We ran LDA + Landauer transport on cobalt at the (001) twist boundary (Σ5) of fcc iridium (substitutional solute on the Ir site, 2.71 atoms nm⁻²) (remark: the same calculation in r2SCAN missed its lab check on pure metals' clean boundaries; the functionals differ widely on the added resistance; what a magnetic solute adds depends strongly on the functional; the functionals differ on the solute's moment; may not be converged) and found that its specific resistance added to the clean boundary's is 0.034 fΩ m², its specific resistance is 0.632 fΩ m², its mean electron reflection probability is 56.4 % and its Landauer conductance per area is 0.8928 ×10¹⁵ S/m².

When Co on the Ni site at the (111) twin boundary in MnP-type NiSi (number of solute atoms per unit GB area = 0.88 nm⁻²) is calculated with PBEsol + Landauer transport (remark: the same calculation in r2SCAN missed its lab check on pure metals' clean boundaries; the solute hardly binds there; the solute's site lies off the boundary plane; may not be converged), the specific resistance added to the clean boundary's is 0.040 fΩ m², the specific resistance is 1.51 fΩ m², the mean electron reflection probability is 48.4 % and the Landauer conductance per area is 0.3208 ×10¹⁵ S/m².

When Si at the bcc W Σ19(116)[1-10] STGB (substitutional solute on the W site, 3.23 atoms nm⁻²) is calculated with LAK + Landauer transport (remark: the same calculation in r2SCAN missed its lab check on pure metals' clean boundaries; the functionals differ widely on the added resistance; may not be converged), the specific resistance added to the clean boundary's is -0.040 fΩ m², the specific resistance is 1.53 fΩ m², the mean electron reflection probability is 54.1 % and the Landauer conductance per area is 0.3543 ×10¹⁵ S/m².